First-principles data

r²SCAN predicts that TlV8Se14S2 in P2/m has an energy of formation of -0.86 eV per atom.

RPBE gives ZrCu2P2(0001) in P-3m1 (slab: large) an adsorption energy of H by RPBE of 0.67 eV, an adsorption energy of CO by RPBE of -0.47 eV and an adsorption energy of H less that of CO by RPBE of 1.14 eV.

r²SCAN predicts that a neutral Mn vacancy in MnRu2Ga3 in P4/mmm has a change of the net moment by a vacancy of 4.05 μB.

HSE06 gives Al2Te3 in Cc a volume of 32.4 Å³ per atom.

r²SCAN predicts that bilayer Ruddlesden–Popper Sr3Ir2O7(100) in C2/c has an adsorption energy of whole H2 in r2SCAN of -0.09 eV.

r²SCAN gives Zr4Mn3Fe3Ni2 in C2/m a mean energy of a set of vacancies of 2.58 eV.

r²SCAN gives interstitial H in La3CrRu9Rh2As36 in P-3 a binding energy of one added H atom of -0.50 eV, a volume that one added H atom takes up of 1.3 Å³ and a change of the cell's net moment with one H atom added of -0.91 μB.

r²SCAN predicts that BaNiO2 in Pnma has a bulk modulus of 84 GPa.

r2SCAN+rVV10 gives Tl7ReP8O16F16(20-1) in C2/m (remark: perhaps lowered by a distortion) a surface energy of 0.30 J/m².

r²SCAN predicts that the (0001) surface of Y5Ge3C in P63/mcm has a surface energy of 1.07 J/m².

r2SCAN+rVV10 predicts that CaBi2Se4 in R-3m has a volume of 28.3 Å³ per atom.

r2SCAN, with faces that a learned potential relaxed and DFT didn't predicts that hexagonal BiPO4 in P3121 has a formation energy of a 5 nm particle, from slabs that a learned potential relaxed and DFT didn't of -1.993 eV per atom.